With r2SCAN, we obtain for the BaCu2S2(001) surface [I41/amd] a surface energy of 0.4 J/m^2.

With r2SCAN, we obtain for the (01-11) surface of low quartz (silicon(IV) oxide) a surface energy of 1.3 J/m^2. In the lab, SiO2 (quartz, P3121) shows a mean surface energy of 0.78 J/m² (powder).

With r2SCAN, we obtain for the ZrMoAl6(101) surface [P4/mmm] a surface energy of 1.6 J/m^2.

With r2SCAN, we obtain for the (021) surface of Cu2CdSnTe3Se [Cm] (remark: may be polar) a surface energy of 0.4 J/m^2.

Calculations on the Sc2Si(112) surface [Pnma] with r2SCAN+rVV10 yield a surface energy of 1.8 J/m^2.

Calculations on the chalcopyrite cadmium germanium diphosphide(100) surface with r2SCAN+rVV10 yield a surface energy of 1.0 J/m^2.

Calculations on the (102) surface of MgHgZn2S4 [I-42m] with r2SCAN yield a surface energy of 0.5 J/m^2.

Calculations on the cubic strontium titanium oxide(210) surface with r2SCAN+rVV10 yield a surface energy of 1.5 J/m^2.

With r2SCAN, we obtain for the SmMnSbO(102) surface [P4/nmm] a surface energy of 0.7 J/m^2.

With r2SCAN, we obtain for the Na4GaAl2Si3O12Br(010) surface [Cc] (remark: perhaps lowered by a distortion) a surface energy of 1.3 J/m^2.

Calculations on the HoFe6Ga6(011) surface [Immm] with r2SCAN yield a surface energy of 1.9 J/m^2.

Calculations on the ordered Tl3Te1.5S0.5(010) surface [C2/m] with r2SCAN+rVV10 yield a surface energy of 0.3 J/m^2.

Calculations on the (20-21) surface of YAu2Zn3 [P6/mmm] with r2SCAN yield a surface energy of 1.3 J/m^2.

With r2SCAN+rVV10, we obtain for the Rb2GeP2(100) surface [Ibam] a surface energy of 0.3 J/m^2.

With r2SCAN, we obtain for the HfZr4O(201) surface [C2/c] a surface energy of 1.9 J/m^2.

With r2SCAN, we obtain for the Hf2Zn(110) surface [I4/mmm] a surface energy of 2.0 J/m^2.

With r2SCAN, we obtain for the RhPd2Be3(10-13) surface [P-3m1] a surface energy of 2.4 J/m^2.

Calculations on the (121) surface of Cd4BeSe5 [I-4] with r2SCAN+rVV10 (remark: may be polar) yield a surface energy of 0.7 J/m^2.

With r2SCAN+rVV10, we obtain for the (10-1) surface of SnTe5 [P2/m] a surface energy of 0.4 J/m^2.

With r2SCAN, we obtain for the (110) surface of Cu2GaAlTe4 [I-4] a surface energy of 0.4 J/m^2.

With r2SCAN+rVV10, we obtain for the SrSnO2(001) surface [Pmmn] a surface energy of 0.2 J/m^2.

With r2SCAN, we obtain for the YTa3N6(10-2) surface [P21/m] a surface energy of 1.2 J/m^2.

With r2SCAN, we obtain for the (100) surface of Fe6Ge5 [C2/m] (remark: perhaps lowered by a distortion) a surface energy of 1.2 J/m^2.

With r2SCAN, we obtain for the Fe2CoAl(111) surface [F-43m] a surface energy of 2.4 J/m^2.